quartz (SiO2) [P3_221], pair made of a magnesium dopant on a silicon site and interstitial sodium, charge 0, spin 1/2, about C1 symmetry, nucleus: Mg with 4 O at 1.82 to 1.97 Å, part of the defect, 1.97 Å from the atom with the most spin
functional: hybrid DFT (HSE06)
net unpaired spin inside the atomic Voronoi polyhedron: -0.008 electrons
PAW-sphere s spin population of the atom: -0.002 electrons
p-orbital spin population in the atom's PAW sphere: -0.002 electrons
integrated d spin density inside the atomic PAW sphere: -0.001 electrons

HfO2 on Si(001), Si atom (bonded to 2 O at 1.61 to 1.76 Å and 2 Si at 2.33 to 2.35 Å; 2.4 Å from the defect's centre; 0.5 Å into the Si from the interface) at an O vacancy with added H (charge +3; 0.5 Å into the amorphous HfO2 from the interface) in a stack
functional: r2SCAN ΔSCF on HSE06 geometries
remark: atoms' shifts narrowly missed their lab check; one small model of the interface; includes a wider rearrangement of the stack; atoms move off their sites; the passivant doesn't stay bonded at the defect; the frozen core made Si's shifts 12% too large in test molecules
binding-energy shift of the Si 2p photoemission line from its mean position in the defect-free Si interior: 2.09 eV

a free-standing (-111) film of 6 cation layers cut from monoclinic (P21/c) HfO2, with 2 H2O taken up on each face per 44 Å² cell
functional: LDA on r2SCAN+rVV10 geometries
remark: the same calculation in r2SCAN+rVV10 missed its lab check
γ_surf (mean of both faces, relative to the crystal and free H2O at 0 K): 0.11 J/m2
[E(slab + n H2O) − E(bare slab) − n E(H2O)]/n: -1.744 eV

amorphous 1:3:2 indium-gallium-zinc oxide, O atom (neighbours Ga at 1.84 Å (which has 4 O), Ga at 1.88 Å (4 O), Ga at 1.98 Å (5 O), In at 2.53 Å (6 O); 2.4 Å from the defect) at an O vacancy (charge +2; the missing O was bonded to 1 In, 2 Ga and 1 Zn; nearest metals In at 2.1 Å, Zn at 2.3 Å, Ga at 2.4 Å, Ga at 2.4 Å and In at 2.8 Å)
functional: DFT (r2SCAN)
remark: not checked against measurements; a learned potential made the glass; without the cell's charged background, about 0.2 eV higher per unit of positive charge; with the core hole its sign may differ
ΔEB(O 1s, initial state) with respect to the pristine-film O average: 0.72 eV
initial-state O 1s core-level binding energy shift relative to the same atom in the defect-free structure: 0.68 eV

vacuum-separated Hf0.5Zr0.5O2 (001) slab containing 7 cation planes and constructed from the non-centrosymmetric orthorhombic structure (space group Pca2_1), alternately stacked Hf and Zr planes, polar direction parallel to c, bare faces designated by the polarization of the bulk-truncated slab
functional: LDA on r2SCAN+rVV10 geometries
remark: not checked against measurements; the film left that phase as it relaxed, and what it became depends on the search
slab energy in excess of the bulk crystal divided by the total area of both surfaces: 1.727 J/m2
energy above the bulk monoclinic (P21/c) polymorph: 451.0 meV per cation
vacuum level step across the film (positive-polarization side minus negative-polarization side): 0.07 eV

gaseous Te(NEt2)(OH), name: (diethylamido)(hydroxo)tellurium
functional: G0W0@ωB97X-D3(BJ)//ωB97X-D3(BJ)
binding energy of occupied level 1, counted from the highest, with levels of like energy grouped: 8.0 eV

bare SnO2(110) in the rutile structure, ordered monolayer of the thiol C11H24S (R-SH → RS* + H*, R = undecyl, H* on a surface anion), 1-molecule cell, 2.33 molecules/nm²
functional: rev-vdW-DF2
remark: sensitive to the slab's thickness
total number of gauche linkages in the tails: 0 per cell
number of adsorbate–surface bonds averaged over the molecules: 1 per molecule
molecule–substrate bond length d(S–Sn): 2.51 Å

gaseous Mg(thd), name: (2,2,6,6-tetramethyl-3,5-heptanedionato)magnesium
functional: binary-encounter-Bethe (BEB) theory on G0W0 levels//ωB97X-D3(BJ)
remark: not checked against measurements
8 eV total electron ionisation (EI) cross-section: 0.622 Å²
10 eV total electron ionisation (EI) cross-section: 1.53 Å²
12 eV total electron ionisation (EI) cross-section: 2.68 Å²
15 eV total electron ionisation (EI) cross-section: 6.14 Å²
20 eV total electron ionisation (EI) cross-section: 13.9 Å²
30 eV total electron ionisation (EI) cross-section: 25.1 Å²

interstitial H atom near the interface of an Al2O3 layer on Si(001), 0.2 Å into the amorphous Al2O3 from interface 1, the upper (001) face of Si against Al2O3, bonded to 1 O at charge +1, bonded to 1 Si at charge -1
functional: DFT (r2SCAN)
remark: one site in one model; shallow levels aren't counted; includes a wider rearrangement of the stack; its depth differs with its charge
most stable defect charge state with the Fermi energy at the top of the silicon valence band: 1 e
q at EF = E_CBM of Si: -1 e

one Sn atom on a free-standing 1H-MoSe2 sheet with an O impurity on one Se site of the upper surface
functional: rev-vdW-DF2 on r2SCAN+rVV10 geometries
remark: the same calculation in r2SCAN+rVV10 missed its lab check
−ΔE_ads at the most stable site, relative to the free atom: 1.46 eV
energy of the transition state for crossing the sheet, with the free atom as zero: 2.95 eV
energy of the lowest-energy site referenced to the adatom on the pristine sheet: -0.35 eV
transition-state energy for passing through the sheet, relative to an adatom on the pristine sheet: 4.06 eV

amorphous 1:4:1 indium-gallium-zinc oxide, H atom (neighbours Ga at 1.67 Å (which has 3 O), Ga at 2.16 Å (3 O); nearest O at 2.35 and 2.43 Å) at an O vacancy with one H 2.2 Å away (charge 0; as H on metal; the missing O was bonded to 3 Ga; the metals nearest to the vacant site are Ga at 1.6 Å, Ga at 1.7 Å, Ga at 2.4 Å, Ga at 3.7 Å and Ga at 3.7 Å)
functional: HSE06 on r2SCAN geometries
remark: a learned potential made the glass; this form is never the stable one in HSE06
integrated s spin density within the atom's PAW sphere: 0.154 electrons

beta-Si3N4, pair made of an oxygen dopant on a nitrogen site and a nitrogen vacancy, on N bonded to 3 Si at 1.73 Å on average and N bonded to 3 Si at 1.74 Å on average, magnetization 1 μB per cell at charge +1 and 0 μB per cell at charge 0
functional: HISS
remark: one charge is never the lowest (negative U); such values missed their lab check
vertical luminescence energy for conduction-band electron capture, initial defect charge +1: 3.25 eV
E_opt (vertical), electron photoionization to the conduction band from charge 0: 5.55 eV
photon energy of vertical emission on hole capture at charge 0, if radiative: 1.08 eV
vertical photoionisation energy for hole release from charge state +1: 3.38 eV

Sc(C17H29)(C8H8) crystal, P21/c molecular solid, 4 f.u. in each primitive cell, hypothetical packing borrowed from the analogous yttrium compound
functional: rev-vdW-DF2
mean Sc–C bond distance: 2.439 Å
minimum intermolecular H–H distance: 2.04 Å
minimum intermolecular C–C distance: 3.35 Å
closest intermolecular C···H contact: 2.79 Å

biaxially strained H-covered Si(001)-(2×1), ε = +1.5%, neutral S atom on Si's site, A = 2.44 nm² per surface cell
functional: HSE06-D3(BJ)//r2SCAN+rVV10
remark: r2SCAN+rVV10 missed its lab check; may include the trapping of the dopant's carrier
E_seg, 9th → 4th layer, between dimer rows (negative if favorable): 0.16 eV

2H-stacked WSe2 (P63/mmc) in which iron substitutes for 4.17% of the tungsten atoms (impurity density 6.7×10²⁰ cm⁻³), layered bulk, periodic neutral impurities, cell held at the host r2SCAN+rVV10 lattice, point group -6m2 at the dopant, SOC neglected
functional: LAK on r2SCAN+rVV10 geometries
remark: not checked against measurements; another form is close in energy, and other methods may prefer it
energy shift upon doping of the lowest majority-spin level of the split conduction band minimum: -0.612 eV
spectral weight of the lowest majority-spin level of the split conduction band minimum: 8 %
doping-induced shift of the second-lowest sublevel of the split conduction band edge (majority spin): 0.065 eV
majority-spin weight of the second-lowest level split from the CBM: 67 %
third-lowest conduction band edge sublevel shift on doping (majority spin): 0.302 eV
percentage spectral weight of the third-lowest split CBM level, majority-spin channel: 17 %

As1 Ga1 [F-43m], substitutional O on the As site at the As-core vacancy-type Frank partial, b = 1/3⟨111⟩, line direction ⟨110⟩, stacking fault on (111), lowest-energy core structure found, one defect per 16.0 Å of dislocation line
functional: DFT (r2SCAN)
shortest interatomic distance from O in the bulk crystal (charge state +1): 2.01 Å
Lowdin charge of O, bulk defect in charge state +1: -0.67 e